Calculated properties

formula & case & theory & remark & d_min(Mg–C) [Å] & largest bond length d(Mg–C) [Å] & shortest Mg–N bond length to the surface [Å] & maximum Mg–N bond distance to the substrate [Å] & vertical offset Δz from the highest non-H atom of the pre-adsorption surface [Å] \\
\hline
AlN(10-10) with one NH2 adsorbed at each top-layer Al site and one H at each top-layer N site & Mg atom (in C5H5Mg; bonded to 3 C, and to 2 N of the surface) of the adsorbed product of the step N-H* + MgCp2 → N-Mg(C5H5)* + CpH, surface coverage 1.08 nm⁻² & r²SCAN+rVV10 & the product may have lower forms & 2.30 & 2.53 & 2.05 & 2.14 & 0.3 \\